{"compound": "Fm-3m NdTe(100) on P-3m1 La2O2S(01-11)", "method": "r²SCAN+rVV10", "minimum interfacial distance [Å]": 2.23, "dipole-induced potential shift at the interface [eV]": 0.89}
{"compound": "P63/mmc Ti2AlN(0001) on Pnma Sb2Se3(101)", "method": "r²SCAN+rVV10", "minimum interfacial distance [Å]": 2.39, "dipole-induced potential shift at the interface [eV]": -0.40}
{"compound": "RbBr(100) covered by SrPd₅(10-10)", "method": "r²SCAN+rVV10", "minimum interfacial distance [Å]": 2.60, "dipole-induced potential shift at the interface [eV]": 1.88}
{"compound": "MgTa₂O₆(100) covered by SrNb₄O₆(001)", "method": "r²SCAN+rVV10", "minimum interfacial distance [Å]": 1.84, "dipole-induced potential shift at the interface [eV]": -2.94}
{"compound": "c-BN(110) covered by PdCu₃(110)", "method": "r²SCAN+rVV10", "minimum interfacial distance [Å]": 2.08, "dipole-induced potential shift at the interface [eV]": -0.67}
{"compound": "MnTe(10-10) covered by LaPd₃(100)", "method": "r²SCAN+rVV10", "minimum interfacial distance [Å]": 2.61, "dipole-induced potential shift at the interface [eV]": -0.29}
{"compound": "I4/mcm W5Si3(110) on Fm-3m BaF2(110)", "method": "r²SCAN+rVV10", "minimum interfacial distance [Å]": 2.02, "dipole-induced potential shift at the interface [eV]": 2.36}
{"compound": "CaF₂(111) covered by Ba₃SnO(111)", "method": "r²SCAN+rVV10", "minimum interfacial distance [Å]": 2.25, "dipole-induced potential shift at the interface [eV]": -0.43}
{"compound": "TiPtSn(100) covered by δ-NbN(100)", "method": "r²SCAN+rVV10", "minimum interfacial distance [Å]": 2.09, "dipole-induced potential shift at the interface [eV]": -1.16}
{"compound": "ZnSe(110) covered by MoP(0001)", "method": "r²SCAN+rVV10", "minimum interfacial distance [Å]": 2.53, "dipole-induced potential shift at the interface [eV]": -0.10}
{"compound": "CuNbO₃(110) covered by TaN(10-10) [P-6m2]", "method": "r²SCAN+rVV10", "minimum interfacial distance [Å]": 1.96, "dipole-induced potential shift at the interface [eV]": -0.11}
{"compound": "Dy₂O₂Te(103) covered by TiSi₂(021) [Cmcm]", "method": "r²SCAN+rVV10", "minimum interfacial distance [Å]": 1.77, "dipole-induced potential shift at the interface [eV]": 1.51}